Calculated properties

At the DD-PBE0 on HSE06 geometries level, a Ni dopant on a Mg site in MgO (charge 0, spin 1, about Oh symmetry, nucleus: Mg with 6 O at 2.10 Å, 4.21 Å from the atom with the most spin, mean of 6 alike) shows a ²⁵Mg nuclear quadrupole coupling constant of 0.39 MHz and a local spin population from Voronoi analysis of 0.003 electrons.